First-principles data

a free-standing (001) film of 12 cation layers cut from polar orthorhombic (Pca21) ZrO2 (polar axis c, with 1 × (OH⁻ added on the positive face and H⁺ added on the negative face) per 27 Å² cell) was studied in LDA on r²SCAN+rVV10 geometries (remark: not checked against measurements), where its surface energy (mean of both faces, relative to the crystal and free H2O at 0 K) equals 1.26 J m⁻², its E_rel w.r.t. monoclinic P21/c bulk and H2O(g) at 0 K equals 215.6 meV per cation and its E(parent bulk) − E(monoclinic P21/c bulk) equals 40.1 meV per cation.
Within LDA on r²SCAN+rVV10 geometries, an unsupported 2-cation-layer Hf0.5Zr0.5O2 (001) slab cleaved from the tetragonal P42/nmc phase ((a, b, c) = (3.6, 3.6, 5.2) Å for indexing, Hf/Zr/Hf/Zr plane sequence, bare slab, symmetry-restricted) (remark: not checked against measurements; keeps its phase only while its symmetry is held) is found to have a surface energy (mean of both faces) of 1.57 J m⁻², an E_rel (reference: bulk monoclinic P21/c) of 1338.5 meV per cation and a magnitude of the vacuum-level step across the film of 0.00 eV.
Within PBEsol on r²SCAN+rVV10 geometries, a free-standing (100) film of 8 cation layers cut from tetragonal (P42/nmc) HfO2 (indexed on a 3.6 × 3.6 × 5.2 Å cell, with 3 HCl taken up on each face per 37 Å² cell) (remark: not checked against measurements) is found to have a surface energy (mean of both faces, relative to the crystal and free HCl at 0 K) of -0.42 J m⁻², an E_rel w.r.t. monoclinic P21/c bulk and HCl(g) at 0 K of 12.9 meV per cation and an E(parent bulk) − E(monoclinic P21/c bulk) of 134.8 meV per cation.